Computed values

Compound  Symmetry  System  Functional  Remark  Enthalpy of formation [eV per atom]
rhombohedral GeAs$_2$Te$_4$  #166  R-3m order with 20% unlike pairs  r2SCAN+rVV10  -  -0.01
trigonal Sc$_2$CuAl$_3$  #156  -  r2SCAN  -  -0.46
Ti4InP3  P63/mmc  -  PBEsol  -  -0.99
tetragonal Ni$_4$AgSn$_2$Sb  #139  -  SOGGA11  -  0.04
orthorhombic AgPdNiGa  #47  -  r2SCAN  -  -0.20
monoclinic Ag$_2$MnF$_6$  #12  -  HSE06  doubtful: it includes the strain energy of another functional's geometry  -1.90
tetragonal TaPdHg$_2$  #123  -  HSE06  doubtful: it includes the strain energy of another functional's geometry  0.29
trigonal Zr$_2$TiS$_6$  #162  P-31m order with 33% unlike pairs  rev-vdW-DF2  -  -1.61
LaTa2Si2C  P4/mmm  -  rVV10  -  -0.54
hexagonal Ca$_3$Ag$_3$AsP$_2$  #174  -  r2SCAN  -  -0.88
monoclinic Sc$_2$In$_2$As$_3$F$_3$  #5  -  PET-MAD-S 1.6+D3(BJ) (machine-learned potential)  -  -1.88
orthorhombic B$_4$Al$_3$Sb$_4$As$_3$  #44  -  HSE06  doubtful: it includes the strain energy of another functional's geometry  0.16